{"compound": "HfSn4S4Se6", "space_group": "P3m1", "method": "PET-OMat-S+D3(BJ) (machine-learned potential)", "formation energy [eV atom⁻¹]": -0.6}
{"compound": "MoMnFeZn", "space_group": "F-43m", "system": "-4.5% biaxial strain in the (001) plane, other dimensions held", "method": "GGA-PBEsol", "electronic DOS in a window of about ±0.2 eV centered on the Fermi energy [states/eV per atom]": 0.950, "average Fermi velocity [10⁵ m/s]": 2.018, "spin polarization near EF [%]": -65.05, "maximum site-projected spin moment [μB]": 0.566, "magnetocrystalline anisotropy per atom (positive favours an easy axis over an easy plane) [meV/atom]": 0.005, "MCA energy density (+ easy axis, − easy plane) [MJ/m³]": 0.075}
{"compound": "BaZn3Si", "space_group": "P4/nmm", "method": "GGA-PBEsol", "softest optical mode frequency at q = 0 (negative if unstable) [cm^-1]": 53.16}
{"compound": "Pd6BBi2", "space_group": "Fm-3m", "method": "PET-OMat-S (machine-learned potential)", "formation energy [eV atom⁻¹]": -0.2}
{"compound": "CO2", "space_group": "R-3c", "system": "at 0.5 GPa", "method": "RS-DDH", "calculated smallest valence-to-conduction band gap at the same k-point [eV]": 11.70}
{"compound": "Co3Cu3Sn2", "space_group": "Pmmm", "method": "GGA-PBEsol", "remark": "without LO-TO splitting", "highest optical phonon frequency at Γ [cm^-1]": 244}
{"compound": "Rb4KNaSb2", "space_group": "P-6m2", "method": "B1WC", "calculated bandgap energy [eV]": 0.8}
{"compound": "LiAu2F6", "space_group": "P321", "method": "GGA-PBEsol", "average volume per atom [Å3/atom]": 14}